{"compound": "Cu₂HgGeSTe₃", "space_group": "No. 8", "system": "(010)-oriented surface, 8.5 Å thick film", "method": "HSE06", "theoretical band gap [eV]": 1.53}
{"compound": "zinc-blende aluminum nitride", "system": "ruthenium-for-aluminum substitution, x_Ru = 6.25%", "method": "PBEsol", "lattice constant a [Å]": 4.396, "mean distance from the doped site to its 4 nearest neighbours [Å]": 2.007, "change in volume per atom [%]": 1.241}
{"compound": "ordered In₀.₂₅Ga₀.₇₅As", "space_group": "No. 6", "system": "neutral arsenic on the indium site, 32-atom cell, chemical potentials of the pure elements", "method": "PBEsol", "formation energy [eV]": 1.49}
{"compound": "WMo₂S₄Te₂", "space_group": "No. 8", "system": "nanosheet, thickness of 2 layers", "method": "HISS+SOC", "theoretical smallest direct gap [eV]": 1.796}
{"compound": "Fe₂CoNi₃", "space_group": "No. 164", "system": "(101̄0)-oriented surface, 6.4 Å thick film", "method": "r²SCAN", "magnetic moment [μB per atom]": 1.63}
{"compound": "MgRu₂Ge₂", "space_group": "No. 139", "system": "silver-for-ruthenium substitution, site fraction 1/10", "method": "HSE06", "remark": "doubtful: it includes the strain energy of another functional's geometry", "substitution energy [eV]": 1.36}
{"compound": "ordered MoS₁.₅Te₀.₅", "space_group": "No. 12", "system": "neutral molybdenum-site vacancy (next to 4 S and 2 Te), 24-atom cell, chemical potentials of the pure elements", "method": "r2SCAN+rVV10", "formation energy [eV]": 4.98}
{"compound": "Pd2Ni", "system": "(001) film, about 12 Å thick ({110} on the underlying cubic axes)", "method": "mBEEF", "work function [eV]": 4.41}
{"compound": "IrAg₂CuAl₄", "space_group": "No. 156", "method": "PBEsol", "bulk modulus [GPa]": 132}
{"compound": "Ge₂Si₃C₃", "space_group": "No. 38", "system": "neutral carbon-site vacancy (site 2 of 2), 32 atoms per supercell", "method": "r²SCAN", "density of states within about 0.4 eV of the Fermi level [states/eV per atom]": 0.140}
{"compound": "Cd₄FeOSe₄", "space_group": "No. 82", "system": "(100)-oriented surface, 13.6 Å thick film", "method": "PBEsol", "density of states within about 0.2 eV of the Fermi level [states/eV per atom]": 0.386, "spin polarisation near the Fermi level [%]": -96.42, "largest spin moment on one atom [μB]": 3.224}
{"compound": "TaWMo2", "system": "(010) film, about 9 Å thick (on the ordered crystal's own axes)", "method": "HSE06", "work function [eV]": 4.70}